## wurtzite aluminium nitride, complex formed by zirconium at the aluminum position and silicon at the aluminum position, charge 0, spin 1, about C1 symmetry, nucleus: Zr with 5 N at 2.12 to 2.67 Å, part of the defect and with the most spin
DFT-HSE06 results
remark: not checked against measurements
CQ(⁹¹Zr): 15.7 MHz
nuclear quadrupole coupling asymmetry η: 0.76

## alpha-aluminium oxide, complex formed by a hydrogen interstitial and calcium at the aluminum position, charge +1, spin 1/2, about C1 symmetry, nucleus: Ca with 7 O at 2.08 to 2.89 Å and 1 H at 2.15 Å, part of the defect, 3.99 Å from the atom with the most spin
DFT-HSE06 results
remark: the isotropic part lacks core polarization
⁴³Ca Fermi contact coupling: -13.6 MHz
anisotropic ⁴³Ca hyperfine constant b (A∥ = a + 2b): -3.31 MHz

## lone Pt ad-atom on V(110)
transition-state theory on PBEsol results
remark: the same calculation in r2SCAN+rVV10 missed its lab check on barriers
k_hop per path along the easiest direction (T = 25 °C): 26000 s⁻¹
k_hop per path along the easiest direction (T = 100 °C): 920000 s⁻¹
k_hop per path along the easiest direction (T = 250 °C): 5.4e+07 s⁻¹
k_hop per path along the easiest direction (T = 400 °C): 5.1e+08 s⁻¹

## niobium(III) nitride (NbN) (P-6m2, No. 187), tin interstitial
PBEsol on r²SCAN geometries results
remark: not checked against measurements; it pushes an atom of N off its site
Sn defect formation energy (reference: elemental bulk Sn): 13.81 eV

## bilayer of HfSSe (S-Hf-Se from the bottom) on GaSe midway between AbbA BcA and AbbA CaB stacking, sites lettered from the bottom, anions in capitals, strained to a common lattice
DFT (LDA) results
remark: not checked against measurements
stacking energy relative to AbbA BcA: 21.51 meV per unit cell
interlayer distance between facing atomic planes: 3.113 Å
ΔV (top vacuum − bottom vacuum): -100.0 mV

## In-Zn-O in the amorphous phase (In:Zn at. ratio 1:2), O atom (bonded to 1 In and 3 Zn; 2.63 Å from the defect) at an O vacancy (charge 0; the missing O was bonded to 2 In and 2 Zn; nearest metals Zn at 1.5 Å, Zn at 1.6 Å, In at 2.3 Å, In at 2.6 Å and Zn at 2.9 Å)
LAK on r²SCAN geometries results
remark: such values missed their lab check; a learned potential made the glass
¹⁷O quadrupolar coupling constant C_Q: 2.92 MHz

## elementary step Si3H8* → SiH3SiH2* + SiH3* over the Si termination of CoSi2(111) in the presence of preadsorbed cobalt (5.4 atoms/nm²), 1.12 nm² cell
rev-vdW-DF2 results
remark: this method missed its lab check on clean surfaces' barriers; a pose with a barely broken bond is lower; an adsorbed state may be short-lived; it may split as it lands; the program warned about an electronic state; the path may rise further; only an estimate, as no saddle converged
barrier height from the adsorbed reactant to the transition state: 0.38 eV

## a-InGaZnO4 obtained at a quenching rate of 3 K ps⁻¹, O atom (bonded to 2 In, 1 Ga and 1 Zn; to 2 In and 1 Ga without the defect; 2.63 Å from the defect) at an O vacancy holding two H (charge 0; as two H on metals; the missing O was bonded to 2 In and 2 Zn; nearest metals In at 2.0 Å, Zn at 2.0 Å, Zn at 2.2 Å, In at 2.7 Å and Ga at 3.3 Å)
DFT-r2SCAN results
remark: such values missed their lab check; a learned potential made the glass
¹⁷O quadrupolar coupling constant C_Q: 3.58 MHz
asymmetry parameter of the nuclear quadrupole interaction: 0.46

## Ga-Zn-O in the amorphous phase (Ga:Zn at. ratio 1:5), Zn atom (bonded to 4 O at 1.90 to 2.07 Å) (the higher in coupling of 2 such), defect-free, quenched sample 5
r²SCAN with semicore states results
remark: such values missed their lab check; a learned potential made the glass
electric quadrupole interaction constant C_Q(⁶⁷Zn): 27.3 MHz

## aluminum monophosphide (AlP) (F-43m, No. 216), Al-site Mg in the core of the 30° Al-core Shockley partial, Burgers vector 1/6⟨112⟩, line along ⟨110⟩, glide plane (111), core structure: glide set, with its core atoms paired along the line, one defect per 15.5 Å of line
DFT-r2SCAN results
remark: this method missed its lab check in Si
defect–dislocation binding energy for q = 0, positive for attraction: 1.40 eV

## gas-phase SiHCl3 activation by RhCl(CO) through oxidative addition to yield RhH(SiCl3)Cl(CO)
collision theory for hard spheres 5 Å across results
remark: not checked against measurements; no saddle was found, and the real rate may be far lower; needs a change of spin, so may be far slower; another path, which needs no crossing of spins, may set the rate; may be far slower at low pressure
log10 k (upper bound, k in cm³ molecule⁻¹ s⁻¹, singlet path, high-pressure limit, 100 °C): -9.6
log10 k (upper bound, k in cm³ molecule⁻¹ s⁻¹, singlet path, high-pressure limit, 200 °C): -9.5
log10 k (upper bound, k in cm³ molecule⁻¹ s⁻¹, singlet path, high-pressure limit, 300 °C): -9.5
log10 k (upper bound, k in cm³ molecule⁻¹ s⁻¹, singlet path, high-pressure limit, 400 °C): -9.5

## In-Ga-O in the amorphous phase (In:Ga at. ratio 1:5), O atom (bonded to 3 Ga; 2.34 Å from the defect) at interstitial H (charge -1; as H on metal; nearest metals Ga at 1.6 Å, Ga at 2.1 Å, In at 2.9 Å, Ga at 3.0 Å and Ga at 3.0 Å)
LAK on r²SCAN geometries results
remark: such values missed their lab check; a learned potential made the glass; usually not the lowest form at this charge
¹⁷O quadrupolar coupling constant C_Q: 5.11 MHz